Computed values

[r²SCAN] hexagonal AuAg5 [#189], (10-10) surface, 8.6 Å film: specific surface energy = 1.05 J m⁻²